{"compound": "rock-salt CaS", "space_group": "Fm-3m", "system": "holes", "method": "r2SCAN+SOC", "thermopower at 300 K for a doping level of 1e+18 cm⁻³ [μV/K]": 526, "thermopower at 300 K for a doping level of 1e+19 cm⁻³ [μV/K]": 330, "thermopower at 300 K for a doping level of 1e+20 cm⁻³ [μV/K]": 159, "thermopower at 300 K for a doping level of 1e+21 cm⁻³ [μV/K]": 57}
{"compound": "Ag2NiMnO4", "space_group": "P2/m", "system": "T = 600 K", "method": "r2SCAN+U", "κL along a [W m-1 K-1]": 6.9, "lattice thermal conductivity along the b axis [W m-1 K-1]": 10, "lattice part of the thermal conductivity along c [W m-1 K-1]": 11}